{"compound": "H interstitial near the amorphous ZrO2/amorphous Al2O3 interface", "system": "depth of 4.7 Å in amorphous Al2O3 from interface 2, 1 O neighbor(s) in charge state +1, 2 Al neighbor(s) in charge state -1", "method": "HSE06 hybrid DFT", "remark": "one site in one model; one charge is only metastable; its depth differs with its charge; this method missed its lab check; includes rebonding", "vertical level above valence band of amorphous ZrO2 (charge 0 to +1) [eV]": 0.73, "relaxation energy after the vertical transition (charge 0 to +1) [eV]": 4.79, "mass-weighted displacement ΔQ between the charge states (+1/0) [amu^½ Å]": 3.9}